Computed values

Task: estimate the r2SCAN result for TaLi$_5$Zn$_4$ (P4/mmm, no. 123).
Answer: mass per unit volume 5.208 g/cc, nearest-neighbor distance averaged over all atoms 2.647 angstrom, lattice parameter a 2.647 angstrom, c 21.72 angstrom and average of the 12 shortest interatomic distances from the Li site 2.795 angstrom

Task: estimate the HSEsol result for Mg$_3$La$_4$Ag (P4/mmm, no. 123).
Answer: density of states N(E) averaged over approximately E$_F$ ± 0.2 eV 0.723 states/eV per atom

Task: estimate the r2SCAN result for YIr$_2$In (P6$_3$/mmc, no. 194) (uniaxially strained by +3% along [1$\bar{1}$00]).
Answer: lattice parameter a 4.623 angstrom, c 8.830 angstrom, mass per unit volume 12.24 g/cc, nearest-neighbor distance averaged over all atoms 2.688 angstrom, shortest center-to-vertex distance in the Ir coordination polyhedron 2.527 angstrom and longest Ir bond length in the first coordination shell 3.362 angstrom

Q: What does MACE-MPA-0 (machine-learned potential) give for YMnTiSn$_2$ (I$\bar{4}$m2, no. 119)?
A: The lowest zone-center optical phonon frequency (negative if imaginary) is 66.17 1/cm.

Q: What does r2SCAN give for Ag2CuIn3 (P3m1)?
A: The atomic volume is 20.1 Å^3/atom.

Task: estimate the MGGAC result for C10H10O4S2 (P-1).
Answer: hole eff. mass (directional harmonic avg.) 1.767 m_0

Q: What does rev-vdW-DF2 give for ZrTi$_3$SSe$_7$ (Cm, no. 8)?
A: The heat of formation is -1.23 eV per atom.

Q: What does WC give for ZrV$_2$N (Cmmm, no. 65)?
A: The density of states N(E) averaged over approximately E$_F$ ± 0.2 eV is 1.069 states/eV per atom and the mean Fermi velocity ⟨v$_F$⟩ is 2.082 10⁵ m/s.